DFT results

Calculations on the (110) surface of Fe3 Pd5 (P4/mmm, tetragonal) (9.6 Å slab) with DFT (PBEsol) yield a theoretical band gap of 0.00 eV.
With DD-RSH-CAM, we obtain for the neutral lithium interstitial in potassium metatantalate (KTaO3) (C2/m, monoclinic) (30-atom simulation cell) (remark: doubtful: differences from other cells or methods may come from unequal k-meshes, smearings or other settings) a largest spin moment on one atom of 0.392 μB.
Calculations on Fe8Ni2InGa3 (Pm) with PBEsol+DMFT yield a largest lasting moment of a d shell in the paramagnet of 2.061 μB and a largest instantaneous moment of a d shell of 2.460 μB.
Calculations on F2 O1 Re1 (C2/m, monoclinic) with DFT (r2SCAN) (remark: doubtful: it includes the strain energy of another functional's geometry) yield an energy of formation of -1.99 eV/atom.
Calculations on a neutral Ga vacancy (site 3 of 3) in Y2PtGa8 (P4/mmm) (33-atom cell, from the pure elements) with hybrid DFT (HSE06) (remark: doubtful: it includes the strain energy of another functional's geometry) yield a defect formation energy of 0.72 eV.
Calculations on bismuth replacing barium (site 2 of 2) in nine-layer rhombohedral barium ruthenium trioxide (substituted fraction x = 1/6) with DFT (PBEsol) yield a density of states within about 0.4 eV of the Fermi level of 0.542 states/eV per atom.
Calculations on the (010) surface of Mg1 O4 Sn1 Zn2 (Cm, monoclinic) (5.0 Å slab) with HSE12 yield a theoretical smallest direct gap of 3.345 eV.
Calculations on Fe1 Ru2 Ti3 (P4/mmm, tetragonal) with DFT (PBEsol) (remark: doubtful: the average over energy may be far from the value at the Fermi level itself, and can even change the other way) yield a density of states within about 0.4 eV of the Fermi level of 0.412 states/eV per atom.
With DFT (PBEsol), we obtain for the (001) surface of Rh1 Ta1 (P4/nmm, tetragonal) (6.0 Å slab) (remark: doubtful) a density of states within about 0.2 eV of the Fermi level of 1.364 states/eV per atom.
Calculations on a neutral missing palladium atom (site 1 of 4) in Hf1 Pd9 Sn2 (P4/mmm, tetragonal) (24-atom simulation cell) with DFT-LDA yield a density of states within about 0.4 eV of the Fermi level of 0.263 states/eV per atom.
Calculations on Ni2CuIn (I-4m2) with TASK yield a theoretical band gap of 0.00 eV.
With DFT (r2SCAN), we obtain for zirconium replacing titanium (3-fold site) in Hf2 N4 Ti3 (P-3m1, trigonal) (substituted fraction x = 1/12) a density of states within about 0.4 eV of the Fermi level of 0.444 states/eV per atom.
Calculations on Pd2Pt2Ni4SiGe3 (Pm) with N12 yield a density of states within about 0.4 eV of the Fermi level of 0.232 states/eV per atom.
Calculations on the (100) surface of Ag2 Ge1 Mg1 O4 (I-4, tetragonal) (7.5 Å slab) with DFT (PBEsol) yield an ionization energy of 6.12 eV.
With DFT (r2SCAN), we obtain for iron replacing cobalt (site 1 of 2) in Co3B2O6 kotoite (substituted fraction x = 1/12) (remark: not the ground state) a substitution energy of -0.23 eV.
With hybrid DFT (HSE06), we obtain for the (110) surface of Ca2 In3 Pd2 (C2/m, monoclinic) (8.0 Å slab) a work function of 3.16 eV.